{"compound": "MgAuF6", "space_group": "R-3", "method": "r²SCAN and HSE06", "strongest infrared line [cm-1]": 542, "strongest infrared line's intensity [km/mol]": 792, "total infrared intensity [km/mol]": 2110, "highest polar longitudinal frequency [cm-1]": 628}
{"compound": "triclinic SrBi5O9", "space_group": "P1, triclinic", "method": "r²SCAN+rVV10 and HSE06", "strongest infrared line [cm-1]": 549, "strongest infrared line's intensity [km/mol]": 1486, "total infrared intensity [km/mol]": 13362, "highest polar longitudinal frequency [cm-1]": 673}
{"compound": "tetragonal Ta2Co2GaSb", "space_group": "I-42d, tetragonal", "method": "r²SCAN", "strongest infrared line [cm-1]": 280, "strongest infrared line's intensity [km/mol]": 1244, "total infrared intensity [km/mol]": 3923, "highest polar longitudinal frequency [cm-1]": 331}
{"compound": "beta-KBiP2Se6", "method": "r²SCAN+rVV10 and r²SCAN", "strongest infrared line [cm-1]": 511, "strongest infrared line's intensity [km/mol]": 455, "total infrared intensity [km/mol]": 2216, "highest polar longitudinal frequency [cm-1]": 524}
{"compound": "orthorhombic ScMoO4", "space_group": "Pbcn, orthorhombic", "method": "r²SCAN+U and HSE06", "strongest infrared line [cm-1]": 287, "strongest infrared line's intensity [km/mol]": 1240, "total infrared intensity [km/mol]": 10023, "highest polar longitudinal frequency [cm-1]": 815}
{"compound": "tetragonal HgAu2F8", "space_group": "P4/mcc, tetragonal", "method": "r²SCAN", "strongest infrared line [cm-1]": 566, "strongest infrared line's intensity [km/mol]": 748, "total infrared intensity [km/mol]": 2103, "highest polar longitudinal frequency [cm-1]": 625}
{"compound": "orthorhombic Ba4Mn3O10", "space_group": "Cmce, orthorhombic", "method": "r²SCAN+U and HSE06", "strongest infrared line [cm-1]": 351, "strongest infrared line's intensity [km/mol]": 2829, "total infrared intensity [km/mol]": 16080, "highest polar longitudinal frequency [cm-1]": 752}
{"compound": "yellow-phase rubidium tin triiodide", "method": "r²SCAN+rVV10 and r²SCAN", "strongest infrared line [cm-1]": 47, "strongest infrared line's intensity [km/mol]": 228, "total infrared intensity [km/mol]": 617, "highest polar longitudinal frequency [cm-1]": 146}
{"compound": "rhombohedral TlTmS2", "space_group": "R-3m, rhombohedral", "method": "r²SCAN+rVV10 and r²SCAN", "strongest infrared line [cm-1]": 181, "strongest infrared line's intensity [km/mol]": 1220, "total infrared intensity [km/mol]": 1901, "highest polar longitudinal frequency [cm-1]": 296}
{"compound": "orthorhombic BaNiF5", "space_group": "P212121, orthorhombic", "method": "r²SCAN+U and HSE06", "strongest infrared line [cm-1]": 592, "strongest infrared line's intensity [km/mol]": 173, "total infrared intensity [km/mol]": 1402, "highest polar longitudinal frequency [cm-1]": 656}
{"compound": "monoclinic CaY2Te2Se2", "space_group": "P2/m, monoclinic", "method": "r²SCAN+rVV10 and r²SCAN", "strongest infrared line [cm-1]": 148, "strongest infrared line's intensity [km/mol]": 513, "total infrared intensity [km/mol]": 2236, "highest polar longitudinal frequency [cm-1]": 259}
{"compound": "K2CuSb", "space_group": "Cmcm", "method": "r²SCAN+rVV10 and r²SCAN", "strongest infrared line [cm-1]": 85, "strongest infrared line's intensity [km/mol]": 84.5, "total infrared intensity [km/mol]": 329, "highest polar longitudinal frequency [cm-1]": 253}
{"compound": "hexagonal Ba2Mn2Sb2O", "space_group": "P63/mmc, hexagonal", "method": "r²SCAN+rVV10 and PBEsol+U", "strongest infrared line [cm-1]": 559, "strongest infrared line's intensity [km/mol]": 1356, "total infrared intensity [km/mol]": 3029, "highest polar longitudinal frequency [cm-1]": 597}
{"compound": "half-Heusler LuNiSb", "space_group": "F-43m", "method": "r²SCAN", "strongest infrared line [cm-1]": 189, "strongest infrared line's intensity [km/mol]": 314, "total infrared intensity [km/mol]": 357, "highest polar longitudinal frequency [cm-1]": 203}
{"compound": "tetragonal K2VO(P2O7)", "space_group": "P4bm, tetragonal", "method": "r²SCAN+U and HSE06", "strongest infrared line [cm-1]": 1040, "strongest infrared line's intensity [km/mol]": 2590, "total infrared intensity [km/mol]": 8456, "highest polar longitudinal frequency [cm-1]": 1271}
{"compound": "orthorhombic Ca3Ga2P4", "space_group": "Pnnm, orthorhombic", "method": "r²SCAN", "strongest infrared line [cm-1]": 276, "strongest infrared line's intensity [km/mol]": 1197, "total infrared intensity [km/mol]": 5081, "highest polar longitudinal frequency [cm-1]": 379}
{"compound": "tetragonal Nb2FePdSn2", "space_group": "I-42d, tetragonal", "method": "r²SCAN", "strongest infrared line [cm-1]": 266, "strongest infrared line's intensity [km/mol]": 1948, "total infrared intensity [km/mol]": 4981, "highest polar longitudinal frequency [cm-1]": 308}
{"compound": "monoclinic Ba2SrAl2P4", "space_group": "C2/m, monoclinic", "method": "r²SCAN+rVV10 and r²SCAN", "strongest infrared line [cm-1]": 297, "strongest infrared line's intensity [km/mol]": 1207, "total infrared intensity [km/mol]": 5034, "highest polar longitudinal frequency [cm-1]": 457}
{"compound": "alpha-BeH2", "space_group": "Ibam", "method": "r²SCAN", "strongest infrared line [cm-1]": 1904, "strongest infrared line's intensity [km/mol]": 836, "total infrared intensity [km/mol]": 3059, "highest polar longitudinal frequency [cm-1]": 2085}
{"compound": "rhombohedral Mg3B7O13F", "space_group": "R3c, rhombohedral", "method": "r²SCAN", "strongest infrared line [cm-1]": 948, "strongest infrared line's intensity [km/mol]": 2235, "total infrared intensity [km/mol]": 19794, "highest polar longitudinal frequency [cm-1]": 1432}
{"compound": "monoclinic KHAs2O6", "space_group": "P21/c, monoclinic", "method": "r²SCAN", "strongest infrared line [cm-1]": 3225, "strongest infrared line's intensity [km/mol]": 1816, "total infrared intensity [km/mol]": 7733, "highest polar longitudinal frequency [cm-1]": 3266}
{"compound": "orthorhombic K3WO(SH)S3", "space_group": "Pmn21, orthorhombic", "method": "r²SCAN+rVV10 and r²SCAN", "strongest infrared line [cm-1]": 892, "strongest infrared line's intensity [km/mol]": 429, "total infrared intensity [km/mol]": 1899, "highest polar longitudinal frequency [cm-1]": 2634}
{"compound": "monoclinic Ca5GeSe6", "space_group": "C2/m, monoclinic", "method": "r²SCAN+rVV10 and r²SCAN", "strongest infrared line [cm-1]": 196, "strongest infrared line's intensity [km/mol]": 802, "total infrared intensity [km/mol]": 4236, "highest polar longitudinal frequency [cm-1]": 265}
{"compound": "monoclinic AgGeSbO5", "space_group": "C2/c, monoclinic", "method": "r²SCAN", "strongest infrared line [cm-1]": 754, "strongest infrared line's intensity [km/mol]": 939, "total infrared intensity [km/mol]": 5344, "highest polar longitudinal frequency [cm-1]": 855}
{"compound": "orthorhombic Ge(PO4)F", "space_group": "Pnma, orthorhombic", "method": "r²SCAN", "strongest infrared line [cm-1]": 1069, "strongest infrared line's intensity [km/mol]": 1390, "total infrared intensity [km/mol]": 5132, "highest polar longitudinal frequency [cm-1]": 1224}
{"compound": "orthorhombic Cr2F7", "space_group": "Imma, orthorhombic", "method": "r²SCAN+U and HSE06", "strongest infrared line [cm-1]": 497, "strongest infrared line's intensity [km/mol]": 1233, "total infrared intensity [km/mol]": 3817, "highest polar longitudinal frequency [cm-1]": 815}
{"compound": "rhombohedral Ag(BF4)3", "space_group": "R3c, rhombohedral", "method": "r²SCAN and HSE06", "strongest infrared line [cm-1]": 656, "strongest infrared line's intensity [km/mol]": 2846, "total infrared intensity [km/mol]": 11280, "highest polar longitudinal frequency [cm-1]": 1303}
{"compound": "monoclinic La3ONS2", "space_group": "C2/m, monoclinic", "method": "r²SCAN", "strongest infrared line [cm-1]": 289, "strongest infrared line's intensity [km/mol]": 1285, "total infrared intensity [km/mol]": 6795, "highest polar longitudinal frequency [cm-1]": 600}
{"compound": "SrZnMnF6", "space_group": "P312", "method": "r²SCAN+U and HSE06", "strongest infrared line [cm-1]": 317, "strongest infrared line's intensity [km/mol]": 1069, "total infrared intensity [km/mol]": 1977, "highest polar longitudinal frequency [cm-1]": 463}
{"compound": "trigonal Ni2MnF6", "space_group": "P-31m, trigonal", "method": "r²SCAN+U and HSE06", "strongest infrared line [cm-1]": 380, "strongest infrared line's intensity [km/mol]": 1014, "total infrared intensity [km/mol]": 1987, "highest polar longitudinal frequency [cm-1]": 517}
{"compound": "tetragonal RbLiSe", "space_group": "P4/nmm, tetragonal", "method": "r²SCAN+rVV10 and r²SCAN", "strongest infrared line [cm-1]": 264, "strongest infrared line's intensity [km/mol]": 388, "total infrared intensity [km/mol]": 571, "highest polar longitudinal frequency [cm-1]": 380}
{"compound": "MgBe2S3", "space_group": "Cc", "method": "r²SCAN", "strongest infrared line [cm-1]": 493, "strongest infrared line's intensity [km/mol]": 714, "total infrared intensity [km/mol]": 3364, "highest polar longitudinal frequency [cm-1]": 621}